MoP in P-6m2, +1.6% uniaxial strain along [1-100]
functional: PBEsol+DMFT
largest paramagnetic-state d-shell local moment at long times: 0.038 μ_B
largest equal-time local magnetic moment of any d shell: 1.718 μ_B
quasiparticle mass enhancement: 1.094

Ga₅InN₆ (gallium indium nitride) in P3m1
functional: PET-OMAD-S (machine-learned potential)
atomic volume: 12.0 A^3/atom

Ca4Se2BrCl3 in Cm
functional: PBEsol+D3(BJ)
remark: doubtful: it includes the strain energy of another functional's geometry
ΔH_f: -2.32 eV/atom

ordered Ba₀.₅Ca₀.₅In₀.₂₅Ga₀.₇₅Al in I4mm
functional: PBEsol
atomic volume: 25.4 A^3/atom

intermetallic LiTiIrSn in F-43m
functional: r2SCAN
CBM effective mass: 0.88 mₑ

CaThF6 in Fm-3m
functional: r2SCAN
ΔH_f: -4.27 eV/atom

ZrNi₂B₂ (zirconium nickel boride) in I4/mmm
functional: HSE06
theoretical energy band gap: 0.00 eV

intermetallic NiAu₃ in P6₃/mmc
functional: PBEsol
atomic volume: 15.4 A^3/atom

intermetallic Ti₂Ag in I4/mmm, ε_[001] = -1.5%, uniaxial
functional: LAK
density of states within about 0.2 eV of the Fermi energy: 0.535 states/eV per atom
mean Fermi velocity ⟨v_F⟩: 3.959 10⁵ m/s

NaLiTe (sodium lithium telluride) in P4₂/mmc
functional: TPSS
theoretical minimum direct band gap: 2.617 eV

AlGa3N4 in P-43m
functional: PBEsol
Hill-averaged shear modulus G_H: 108.9 GPa
VRH Young's modulus: 274.7 GPa
maximum zone-centre vibrational frequency of the computational cell: 692.5 cm^-1
GaN–AlN mixing energy (F-43m endmembers as reference): 1.432 meV per atom
Poisson's ratio (Voigt–Reuss–Hill average): 0.261
empirically estimated Vickers hardness: 16.44 GPa

Ti2Ge in P4/nmm
functional: rVV10
remark: doubtful: it includes the strain energy of another functional's geometry
ΔH_f: -0.51 eV/atom

Ba₃AlO (barium aluminum oxide) in Pm-3m
functional: SevenNet-0 (machine-learned potential)
Hill-averaged shear modulus G_H: 14.15 GPa
VRH Young's modulus: 37.60 GPa
elastic constant C11: 55.64 GPa
elastic constant C12: 26.85 GPa
elastic constant C44: 14.00 GPa
Poisson's ratio (Voigt–Reuss–Hill average): 0.328

Li₂YO₆I in R-3, P = 4 GPa
functional: r2SCAN
ε_s: 12.3

ZnN₆ (zinc nitride) in C2, ε_biax = -0.8% in the (001) plane
functional: r2SCAN
remark: without LO-TO splitting
highest-frequency Γ mode without LO–TO splitting: 2235 cm^-1

intermetallic TiZr₂Zn₃ in P4/mmm
functional: SOGGA
atomic volume: 16.7 A^3/atom